{"compound": "ZnLa2P2Te", "space_group": "P-6m2", "system": "+0.75% biaxial strain in the (0001) plane", "method": "PET-MAD-S 1.6 (machine-learned potential)", "remark": "without LO-TO splitting", "top optical phonon [cm-1]": 417}
{"compound": "Pd3In5Al", "space_group": "P3m1, no. 156", "method": "MACE-MPA-0 (machine-learned potential)", "remark": "without LO-TO splitting", "top optical phonon [cm-1]": 189}